Computed values

- Ir at the Σ3 (112)[1-10] symmetric tilt grain boundary in bcc Mo, substituting on the most open Mo site, one solute atom per 0.73 nm²: DFT (r2SCAN) (remark: this method missed its lab check) E_seg relative to a substitutional site in bulk Mo (negative if bound) -0.56 eV
- Ni at the coincidence interface of Mo(110) with Si-terminated 3C-SiC(111), one solute atom per 0.84 nm², matched at 6:5 surface cells, rotated by 19.5°, SiC strained by 2.3% and 0.2%: RPBE (remark: not checked against measurements; an idealized interface, with no sites tried inside the SiC) solute segregation energy to the lowest-energy site from a substitutional site in bulk Mo (negative if bound) -0.68 eV
- yttrium at the coincidence-lattice interface between the (110) face of Mo and the (001) face of TiN, one solute atom per 0.84 nm², matched at 12:10 surface cells, rotated by 26.2°, TiN strained by -1.9% and -4.1%: DFT (r2SCAN) (remark: not checked against measurements; an idealized interface, with no sites tried inside the TiN) solute segregation energy to the lowest-energy site from a substitutional site in bulk Mo (negative if bound) -1.69 eV
- zinc at the coincidence boundary joining the (110) planes of molybdenum and body-centred cubic tantalum, one solute atom per 0.63 nm², matched at 9:8 surface cells, rotated by 19.5°, Ta strained by 1.1% and 1.1%: DFT (PBEsol) (remark: not checked against measurements; an idealized interface, with no sites tried inside the Ta; an atom of the conductor has entered the other material) solute segregation energy to the lowest-energy site from a substitutional site in bulk Mo (negative if bound) -0.32 eV
- Cu at the coincidence boundary between Mo (110) and hexagonal wurtzite AlN (000-1) terminated by N, one solute atom per 0.84 nm², matched at 6:5 surface cells, rotated by 19.5°, AlN strained by 1.4% and -0.6%: RPBE (remark: not checked against measurements; an idealized interface, with no sites tried inside the AlN) solute segregation energy to the lowest-energy site from a substitutional site in bulk Mo (negative if bound) -0.86 eV
- Co solute at the Mo(110)∥BLG coincidence-lattice interface, substituting on the most open Mo site, one solute atom per 1.12 nm², matched at 16:22 surface cells, rotated by 6.2°, graphene strained by -0.1% and -2.6%: r2SCAN+rVV10 (remark: not checked against measurements; an idealized interface, with no sites tried inside the graphene) E_seg relative to a substitutional site in bulk Mo (negative if bound) -0.59 eV
- Ag at the coincidence interface of Mo(110) with Ti(0001), substituting on the most compressed Mo site, one solute atom per 1.05 nm², matched at 15:14 surface cells, rotated by 0.4°, Ti strained by 1.4% and -0.6%: DFT (r2SCAN) (remark: not checked against measurements; an idealized interface, with no sites tried inside the Ti; the partner has distorted; a lower, rearranged form isn't counted) E_seg relative to a substitutional site in bulk Mo (negative if bound) 0.17 eV
- Hf at the Mo(110)/β-Si3N4(0001) coincidence interface, most stable interstitial site, one solute atom per 1.05 nm², matched at 15:2 surface cells, rotated by 19.5°, Si3N4 strained by 3.6% and 1.5%: DFT (r2SCAN) (remark: not checked against measurements; an idealized interface, with no sites tried inside the Si3N4) E_seg relative to a substitutional site in bulk Mo (negative if bound) -0.81 eV
- silver at the coincidence-lattice interface between the (110) face of Mo and the (0001) face of Ru, one solute atom per 1.05 nm², matched at 15:16 surface cells, rotated by 24.7°, Ru strained by 3% and 0.9%: DFT (PBEsol) (remark: not checked against measurements; an idealized interface, with no sites tried inside the Ru) solute segregation energy to the lowest-energy site from a substitutional site in bulk Mo (negative if bound) -0.63 eV